r2SCAN+U gives MnFe₂TcO₆ (Pc, no. 7) a mass per unit volume of 5.61 g/cm³ and an energy above the lowest-energy combination of other phases of 27 meV atom⁻¹. r2SCAN meta-GGA predicts that Li₂MnReO₆ (R-3, no. 148) has a mass per unit volume of 6.07 g/cm³ and a crystal binding energy relative to isolated atoms of 5.11 eV per atom. r2SCAN+rVV10 gives Na₂SrCdAs₂ (Pmc2₁, no. 26) a mass per unit volume of 4.45 g/cm³, an energy above the lowest-energy combination of other phases of -40 meV atom⁻¹ and a crystal binding energy relative to isolated atoms of 2.77 eV per atom. DFT (PBE) gives BaCaSi (Pnma, no. 62) a mass per unit volume of 3.44 g/cm³, an energy above the lowest-energy combination of other phases of -32 meV atom⁻¹ and a crystal binding energy relative to isolated atoms of 3.22 eV per atom. When CaCO3 (R-3c) is measured, the cohesive energy is 2850 kJ/mol (standard enthalpy of atomisation). When CaCO3 (calcite, R-3c) is measured, the density is 2.711 g/cm³ (298 K). r2SCAN meta-GGA gives CaCO₃ (P321, no. 150) a mass per unit volume of 2.70 g/cm³, an energy above the lowest-energy combination of other phases of 8 meV atom⁻¹ and a crystal binding energy relative to isolated atoms of 6.07 eV per atom. r2SCAN+U gives Al₃VO₆ (R-3, no. 148) a mass per unit volume of 4.25 g/cm³ and an energy above the lowest-energy combination of other phases of 17 meV atom⁻¹. r2SCAN meta-GGA predicts that CsBa₂Tl (Fm-3m, no. 225) has a mass per unit volume of 5.77 g/cm³, an energy above the lowest-energy combination of other phases of 154 meV atom⁻¹, a crystal binding energy relative to isolated atoms of 1.86 eV per atom and a density of states at the Fermi level of 0.29 per eV per atom. As measured, BaO2 (tetragonal, I4/mmm) has a density of 5.43 g/cm³. r2SCAN meta-GGA predicts that BaO₂ (P6₃/mmc, no. 194) has a mass per unit volume of 4.75 g/cm³ and a crystal binding energy relative to isolated atoms of 4.59 eV per atom. r2SCAN meta-GGA predicts that YSeF (I4/m, no. 87) has a mass per unit volume of 4.57 g/cm³, an energy above the lowest-energy combination of other phases of 104 meV atom⁻¹ and a crystal binding energy relative to isolated atoms of 5.62 eV per atom. DFT (PBE) gives K₂TiTeO₆ (R3, no. 146) a mass per unit volume of 3.78 g/cm³ and a crystal binding energy relative to isolated atoms of 4.73 eV per atom. In experiments on (Na2O)0.25(B2O3)0.75 (alloy, amorphous), the density is 2.266 g/cm³ (annealed glass, batch composition, Archimedes in kerosene). r2SCAN+rVV10 gives NaB3O5 (P21/c) a mass per unit volume of 2.57 g/cm³, an energy above the lowest-energy combination of other phases of 36 meV atom⁻¹ and a crystal binding energy relative to isolated atoms of 6.36 eV per atom. r2SCAN+rVV10 gives Th₂SeS₂ (Pnma, no. 62) (without spin polarization) a mass per unit volume of 8.32 g/cm³, a crystal binding energy relative to isolated atoms of 6.47 eV per atom and a density of states at the Fermi level of 0.444 per eV per atom. r2SCAN+rVV10 predicts that Al₂(BO₃)F₃ (R32, no. 155) has a mass per unit volume of 3.64 g/cm³, an energy above the lowest-energy combination of other phases of 39 meV atom⁻¹ and a crystal binding energy relative to isolated atoms of 6.17 eV per atom. DFT (PBE) predicts that CaZn₂ (I4₁/amd, no. 141) has a mass per unit volume of 4.14 g/cm³, an energy above the lowest-energy combination of other phases of 47 meV atom⁻¹, a crystal binding energy relative to isolated atoms of 1.63 eV per atom and a density of states at the Fermi level of 0.61 per eV per atom. r2SCAN meta-GGA predicts that CoBe₃B₂ (P6/mmm, no. 191) has a mass per unit volume of 4.12 g/cm³, a crystal binding energy relative to isolated atoms of 4.60 eV per atom and a density of states at the Fermi level of 0.30 per eV per atom. r2SCAN+U predicts that MnGeCl4 (Fdd2) has a mass per unit volume of 3.07 g/cm³ and an energy above the lowest-energy combination of other phases of 66 meV atom⁻¹. Experiment gives LiBO2 (P21/c) a density of 2.18 g/cm³. r2SCAN meta-GGA gives LiBO₂ (R-3m, no. 166) a mass per unit volume of 3.39 g/cm³, an energy above the lowest-energy combination of other phases of 768 meV atom⁻¹ and a crystal binding energy relative to isolated atoms of 5.16 eV per atom. DFT (PBE) predicts that MnCr₂O₆ (P4₂/mnm, no. 136) has a mass per unit volume of 4.95 g/cm³, an energy above the lowest-energy combination of other phases of 14 meV atom⁻¹, a crystal binding energy relative to isolated atoms of 5.25 eV per atom and a density of states at the Fermi level of 0.35 per eV per atom. r2SCAN+U+rVV10 gives Fe₂OBr₄ (C2/m, no. 12) a mass per unit volume of 4.07 g/cm³. r2SCAN meta-GGA predicts that Li2WSe4 (I-42m) has a mass per unit volume of 4.20 g/cm³, an energy above the lowest-energy combination of other phases of 71 meV atom⁻¹ and a crystal binding energy relative to isolated atoms of 3.84 eV per atom. r2SCAN meta-GGA gives NaRhGe (Pnma, no. 62) a mass per unit volume of 6.31 g/cm³, an energy above the lowest-energy combination of other phases of 109 meV atom⁻¹, a crystal binding energy relative to isolated atoms of 3.89 eV per atom and a density of states at the Fermi level of 0.32 per eV per atom. r2SCAN+rVV10 predicts that BiBr (C2/m, no. 12) has a mass per unit volume of 6.91 g/cm³, an energy above the lowest-energy combination of other phases of 15 meV atom⁻¹ and a crystal binding energy relative to isolated atoms of 2.52 eV per atom. r2SCAN meta-GGA predicts that Mn₄FeAl₈ (Immm, no. 71) has a mass per unit volume of 4.57 g/cm³, an energy above the lowest-energy combination of other phases of 43 meV atom⁻¹, a crystal binding energy relative to isolated atoms of 3.80 eV per atom and a density of states at the Fermi level of 0.35 per eV per atom. r2SCAN meta-GGA gives HfMoB₄ (P6/mmm, no. 191) a mass per unit volume of 9.49 g/cm³, an energy above the lowest-energy combination of other phases of 102 meV atom⁻¹, a crystal binding energy relative to isolated atoms of 6.78 eV per atom and a density of states at the Fermi level of 0.35 per eV per atom.